DFT results

the gas-phase ion-pair dissociation e⁻ + PtO₂ → PtO⁺ + O⁻ + e⁻ was studied in ωB97M-V//ωB97X-D3(BJ) (remark: not checked against measurements; unsure, as CCSD(T) disagrees), where its thermochemical threshold energy at 0 K equals 12.50 eV.
Within ωB97M-V//PBE0-D3(BJ), the gas-phase reaction GeH3(CF3) → GeH3 + CF3 is found to have a bond dissociation enthalpy at 298 K of 321.3 kJ/mol, a Gibbs energy of reaction at 298 K and 1 bar of 271 kJ/mol, a Gibbs energy of reaction at 500 K and 1 bar of 237 kJ/mol and a Gibbs energy of reaction at 700 K and 1 bar of 204 kJ/mol.